Simulation summary

Within r2SCAN shifted to the HSE06 gap, CsC2N7O6 (P-1, #2) is found to have a threshold energy for direct absorption of 1 per micrometer of 3.97 eV, a calculated absorption onset energy minus bandgap of 0.10 eV, a threshold energy for direct absorption of 10 per micrometer of 4.28 eV, an α_dir(589 nm) of 0.00 per μm and an ideal solar cell efficiency η (thickness L = 0.5 μm, direct absorption) of 0.1 %.

Within r2SCAN+rVV10 shifted to the HSE06 gap, In2HfI4Br2 (C2/m, #12) is found to have a threshold energy for direct absorption of 1 per micrometer of 2.94 eV, a calculated absorption onset energy minus bandgap of 0.25 eV, a threshold energy for direct absorption of 10 per micrometer of 3.17 eV, an α_dir(589 nm) of 0.00 per μm and an ideal solar cell efficiency η (thickness L = 0.5 μm, direct absorption) of 4.8 %.

Within r2SCAN shifted to the HSE06 gap, BaPdF4 (I4/mcm, #140) is found to have a threshold energy for direct absorption of 1 per micrometer of 4.16 eV, a calculated absorption onset energy minus bandgap of 0.37 eV, a threshold energy for direct absorption of 10 per micrometer of 7.23 eV, an α_dir(589 nm) of 0.00 per μm and an ideal solar cell efficiency η (thickness L = 0.5 μm, direct absorption) of 0.0 %.

Within r2SCAN+rVV10 shifted to the HSE06 gap, SrGa2Br6 (R3, #146) is found to have a threshold energy for direct absorption of 1 per micrometer of 4.23 eV, a calculated absorption onset energy minus bandgap of 0.04 eV, a threshold energy for direct absorption of 10 per micrometer of 4.41 eV, an α_dir(589 nm) of 0.00 per μm and an ideal solar cell efficiency η (thickness L = 0.5 μm, direct absorption) of 0.0 %.

C12H9Cl4NO2 (P-1, #2) was studied in r2SCAN+rVV10 shifted to the HSE06 gap, where its threshold energy for direct absorption of 1 per micrometer equals 3.62 eV, its calculated absorption onset energy minus bandgap equals 0.10 eV, its threshold energy for direct absorption of 10 per micrometer equals 3.81 eV, its α_dir(589 nm) equals 0.00 per μm and its ideal solar cell efficiency η (thickness L = 0.5 μm, direct absorption) equals 0.7 %.

Within r2SCAN+rVV10 shifted to the HSE06 gap, C12H13Cl3O (P21, #4) is found to have a threshold energy for direct absorption of 1 per micrometer of 4.33 eV, a calculated absorption onset energy minus bandgap of 0.07 eV, a threshold energy for direct absorption of 10 per micrometer of 4.50 eV, an α_dir(589 nm) of 0.00 per μm and an ideal solar cell efficiency η (thickness L = 0.5 μm, direct absorption) of 0.0 %.

CaN2F2 (C2/m, #12) was studied in r2SCAN+rVV10 shifted to the HSE06 gap, where its threshold energy for direct absorption of 1 per micrometer equals 8.58 eV, its calculated absorption onset energy minus bandgap equals 0.12 eV, its threshold energy for direct absorption of 10 per micrometer equals 8.78 eV, its α_dir(589 nm) equals 0.00 per μm and its ideal solar cell efficiency η (thickness L = 0.5 μm, direct absorption) equals 0.0 %.

Y2MgGeO6 (R-3, #148) was studied in r2SCAN shifted to the HSE06 gap, where its threshold energy for direct absorption of 1 per micrometer equals 6.84 eV, its calculated absorption onset energy minus bandgap equals 0.08 eV, its threshold energy for direct absorption of 10 per micrometer equals 7.24 eV, its α_dir(589 nm) equals 0.00 per μm and its ideal solar cell efficiency η (thickness L = 0.5 μm, direct absorption) equals 0.0 %.

SrGeO4H2 (I-42d, #122) was studied in r2SCAN shifted to the HSE06 gap, where its threshold energy for direct absorption of 1 per micrometer equals 6.26 eV, its calculated absorption onset energy minus bandgap equals 0.09 eV, its threshold energy for direct absorption of 10 per micrometer equals 6.86 eV, its α_dir(589 nm) equals 0.00 per μm and its ideal solar cell efficiency η (thickness L = 0.5 μm, direct absorption) equals 0.0 %.

Zn(BH4)2 (I4122, #98) was studied in r2SCAN shifted to the HSE06 gap, where its threshold energy for direct absorption of 1 per micrometer equals 6.67 eV, its calculated absorption onset energy minus bandgap equals 0.44 eV, its threshold energy for direct absorption of 10 per micrometer equals 7.06 eV, its α_dir(589 nm) equals 0.00 per μm and its ideal solar cell efficiency η (thickness L = 0.5 μm, direct absorption) equals 0.0 %.

KLaO2 (P63/mmc, #194) was studied in r2SCAN shifted to the HSE06 gap, where its threshold energy for direct absorption of 1 per micrometer equals 5.30 eV, its calculated absorption onset energy minus bandgap equals 0.06 eV, its threshold energy for direct absorption of 10 per micrometer equals 5.70 eV, its α_dir(589 nm) equals 0.00 per μm and its ideal solar cell efficiency η (thickness L = 0.5 μm, direct absorption) equals 0.0 %.

Within r2SCAN+rVV10 shifted to the HSE06 gap, RbLiZnBr4 (P21/m, #11) is found to have a threshold energy for direct absorption of 1 per micrometer of 4.89 eV, a calculated absorption onset energy minus bandgap of 0.13 eV, a threshold energy for direct absorption of 10 per micrometer of 5.76 eV, an α_dir(589 nm) of 0.00 per μm and an ideal solar cell efficiency η (thickness L = 0.5 μm, direct absorption) of 0.0 %.

Within r2SCAN shifted to the HSE06 gap, CsRhF4 (P-1, #2) is found to have a threshold energy for direct absorption of 1 per micrometer of 4.29 eV, a calculated absorption onset energy minus bandgap of 0.17 eV, a threshold energy for direct absorption of 10 per micrometer of 5.28 eV, an α_dir(589 nm) of 0.00 per μm and an ideal solar cell efficiency η (thickness L = 0.5 μm, direct absorption) of 0.0 %.

Within r2SCAN shifted to the HSE06 gap, Pr3Si2O8Cl (C2/c, #15) (remark: 4f levels left out) is found to have a threshold energy for direct absorption of 1 per micrometer of 7.07 eV, a calculated absorption onset energy minus bandgap of 0.30 eV, a threshold energy for direct absorption of 10 per micrometer of 7.39 eV, an α_dir(589 nm) of 0.00 per μm and an ideal solar cell efficiency η (thickness L = 0.5 μm, direct absorption) of 0.0 %.

Within r2SCAN+rVV10 shifted to the HSE06 gap, C12H12I2N2Zn (C2/c, #15) is found to have a threshold energy for direct absorption of 1 per micrometer of 3.35 eV, a calculated absorption onset energy minus bandgap of 0.04 eV, a threshold energy for direct absorption of 10 per micrometer of 4.04 eV, an α_dir(589 nm) of 0.00 per μm and an ideal solar cell efficiency η (thickness L = 0.5 μm, direct absorption) of 1.9 %.

Sm3TbO6 (R-3, #148) was studied in r2SCAN shifted to the HSE06 gap (remark: 4f levels left out), where its threshold energy for direct absorption of 1 per micrometer equals 5.52 eV, its calculated absorption onset energy minus bandgap equals 0.09 eV, its threshold energy for direct absorption of 10 per micrometer equals 6.42 eV, its α_dir(589 nm) equals 0.00 per μm and its ideal solar cell efficiency η (thickness L = 0.5 μm, direct absorption) equals 0.0 %.